Calculated properties

compound  symmetry  case  method  remark  result
AsGa  -  C interstitial, neutral charge state, spin moment 2 μB, defect density 1×10²⁰ cm⁻³, within the RTA at 300 K  HSE06 (partly with r²SCAN force constants) + T-matrix and Boltzmann transport  the same calculation in r2SCAN missed its lab check; leaves out scattering by the defect's spin or reorientation; from a small supercell, whose images affect the defect strongly; rough, as an atom is too loosely held to be harmonic  50% accumulation frequency of the lattice thermal conductivity 1.5 THz; MFP below which phonons contribute 50% of the lattice thermal conductivity 180 nm
gaseous AuCl2  -  name: gold dichloride  G0W0@ωB97X-D3(BJ)//ωB97X-D3(BJ)  not checked against measurements  binding energy of occupied level 1, counted from the highest, with levels of like energy grouped 10.7 eV; binding energy of occupied level 2, counted from the highest, with levels of like energy grouped 11.0 eV; binding energy of occupied level 3, counted from the highest, with levels of like energy grouped 11.3 eV; binding energy of occupied level 4, counted from the highest, with levels of like energy grouped 11.4 eV; binding energy of occupied level 5, counted from the highest, with levels of like energy grouped 11.6 eV; binding energy of occupied level 6, counted from the highest, with levels of like energy grouped 12.3 eV
Ba-doped polar orthorhombic Hf0.5Zr0.5O2 (Pca2₁) with Ba on 6.25% of cation sites and charge-compensating vacancies on 3.12% of O sites  -  (111) epitaxial film, biaxial strain of +2%, alloy modelled by one Hf15Zr15Ba2O62 SQS, spatially uniform switching by oxygen transit through the metal planes, via Pbcm  PBEsol  the same calculation in r2SCAN+rVV10 missed its lab check; the polar phase is strongly distorted; real films switch at far lower fields  intrinsic switching field from the maximum slope of the energy path, forward 14.4 MV/cm; theoretical intrinsic coercivity from the steepest slope of the polarization-reversal path, backward 15.3 MV/cm
cubic Al3Sc  Pm-3m  Os diffusing by the vacancy mechanism, replacing aluminum, with an aluminum-site vacancy as its partner  RPBE on r²SCAN geometries  not checked against measurements; activation energies built on it missed their lab check  migration energy for three-dimensional diffusion 2.13 eV; maximum saddle-point energy of the dopant-moving jumps, with the lowest dopant–vacancy pair as zero 2.13 eV